We ran HSE06 on the (11-20) facet of RhPd2In6 (space group P-3m1) (film 4.5 angstroms in thickness) (remark: doubtful: it includes the strain energy of another functional's geometry) and found that its surface energy is 0.9 J/m². We ran PBEsol on the (110) surface of Pd2AgSb (space group Fm-3m) (11.4 Å film) and found that its surface energy is 1.0 J/m².